Computed values

## CdSnS2 (P4/mmm), neutral S-on-Sn antisite, 32-atom cell, from the pure elements
PET-OMat-S (machine-learned potential) results
remark: doubtful: it includes the strain energy of another functional's geometry
defect formation energy: 2.06 eV

## Hf3Ir2Au3 (P-62m), neutral Hf-on-Ir antisite, 24-atom cell, from the pure elements
DFT-PBEsol results
remark: doubtful
defect formation energy: 3.27 eV

## pyrochlore Lu$_{2}$Ir$_{2}$O$_{7}$, neutral missing oxygen atom ($\mathrm{v_{O}}$) (next to 2 Ir), 44-atom cell, from the pure elements
DFT-PBEsol results
defect formation energy: 3.53 eV

## TaIrCoAl (P4mm), neutral aluminum antisite on the tantalum site ($\mathrm{Al_{Ta}}$), 32-atom cell, from the pure elements
AM05 results
remark: doubtful: it includes the strain energy of another functional's geometry
defect formation energy: 0.16 eV

## ordered PtS$_{0.8}$Se$_{0.6}$Te$_{0.6}$ (P3m1), neutral tellurium self-interstitial ($\mathrm{Te_{i}}$), 45-atom cell, from the pure elements
HSE06+D3(BJ) results
remark: doubtful: it includes the strain energy of another functional's geometry
defect formation energy: 1.18 eV

## Rb2NaZrOF5 (I4mm), neutral Na-on-Rb antisite, 30-atom cell, from the pure elements
LAK results
remark: doubtful: it includes the strain energy of another functional's geometry
defect formation energy: 0.83 eV

## VHf$_{4}$TaC$_{6}$ (P1), neutral missing hafnium atom ($\mathrm{Va_{Hf}}$) (site 4 of 4), 36-atom cell, from the pure elements
hybrid DFT (HSE06) results
remark: doubtful: it includes the strain energy of another functional's geometry
defect formation energy: 8.11 eV

## Tl$_{2}$ZnSiTe$_{4}$ (I$\bar{4}$2m), neutral missing tellurium atom ($\mathrm{v_{Te}}$), 32-atom cell, from the pure elements
MACE-MPA-0 (machine-learned potential) results
defect formation energy: 1.23 eV

## In3S4 (P-1), neutral B interstitial, 35-atom cell, In-rich
hybrid DFT (HSE06) results
remark: doubtful: it includes the strain energy of another functional's geometry
defect formation energy: 1.40 eV

## ordered Sn$_{0.0625}$Ge$_{0.9375}$ (R3m), neutral missing germanium atom ($\mathrm{v_{Ge}}$) (site 2 of 15), 48-atom cell, Sn-rich
DFT-PBEsol results
remark: doubtful
defect formation energy: 2.28 eV

## MoNi$_{14}$Ga (P4/mmm), neutral missing nickel atom ($\mathrm{v_{Ni}}$) (site 1 of 5), 32-atom cell, from the pure elements
GAM results
remark: doubtful: it includes the strain energy of another functional's geometry
defect formation energy: 1.91 eV

## MgZn$_{5}$Se$_{2}$Te$_{4}$ (P3m1), neutral missing zinc atom ($\mathrm{v_{Zn}}$) (site 2 of 5), 36-atom cell, from the pure elements
DFT (r2SCAN) results
defect formation energy: 2.54 eV

## BaIrGa$_{2}$ (P6$_{3}$/mmc), neutral iridium self-interstitial ($\mathrm{Ir_{i}}$), 32-atom cell, from the pure elements
PET-OMAD-S (machine-learned potential) results
defect formation energy: 1.59 eV

## Hf$_{2}$ZrTaS$_{8}$ (P2/m), neutral missing sulfur atom ($\mathrm{v_{S}}$) (site 4 of 4), 24-atom cell, from the pure elements
rev-vdW-DF2 results
remark: doubtful: it includes the strain energy of another functional's geometry
defect formation energy: 3.66 eV

## In$_{2}$Al$_{2}$N$_{3}$P (Pm), neutral missing nitrogen atom ($\mathrm{v_{N}}$) (site 1 of 3), 32-atom cell, from the pure elements
hybrid DFT (HSE06) results
remark: doubtful: it includes the strain energy of another functional's geometry
defect formation energy: 1.23 eV

## Ga7P3As3Sb (Cm), neutral Sb-on-As antisite (site 3 of 3), 42-atom cell, from the pure elements
hybrid DFT (HSE06) results
remark: doubtful: it includes the strain energy of another functional's geometry
defect formation energy: 0.77 eV

## Ba$_{2}$Sr$_{7}$ (P$\bar{3}$1m), neutral interstitial hydrogen atom ($\mathrm{H_{i}}$), 27-atom cell, Ba-rich
DFT (r2SCAN) results
remark: doubtful: the cells may be in different spin or electronic states, so their differences needn't come from the stated change
defect formation energy: -2.37 eV

## MgAu$_{8}$Ga$_{2}$ (P$\bar{1}$), neutral magnesium antisite on the gallium site ($\mathrm{Mg_{Ga}}$), 33-atom cell, from the pure elements
DFT (r2SCAN) results
defect formation energy: -1.13 eV

## ordered PbS$_{0.5}$Te$_{0.5}$ (P$\bar{1}$), neutral missing lead atom ($\mathrm{v_{Pb}}$) (next to 3 S and 3 Te), 32-atom cell, from the pure elements
DFT (r2SCAN) results
remark: doubtful
defect formation energy: 2.06 eV

## CrRh4Ga3 (R-3m), neutral Rh vacancy (14-fold site), 32-atom cell, from the pure elements
DFT (r2SCAN) results
defect formation energy: 1.70 eV

## Ge$_{3}$Si$_{11}$ (Cm), neutral missing silicon atom ($\mathrm{v_{Si}}$) (site 3 of 11), 28-atom cell, Si-rich
PET-MAD-S 1.6 (machine-learned potential) results
defect formation energy: 3.51 eV

## Ga$_{2}$Al$_{5}$Sb$_{7}$ (I$\bar{4}$m2), neutral missing antimony atom ($\mathrm{v_{Sb}}$) (site 1 of 4), 28-atom cell, from the pure elements
DFT-PBEsol results
defect formation energy: 2.60 eV

## V$_{3}$MnO$_{8}$ (C2), neutral missing oxygen atom ($\mathrm{Va_{O}}$) (site 1 of 4), 24-atom cell, from the pure elements
DFT-PBEsol results
remark: not the ground state
defect formation energy: 5.32 eV

## Hf$_{6}$N$_{5}$ (C2/m), neutral missing nitrogen atom ($\mathrm{v_{N}}$) (site 2 of 3), 33-atom cell, N-rich
PET-OMat-S (machine-learned potential) results
defect formation energy: 3.22 eV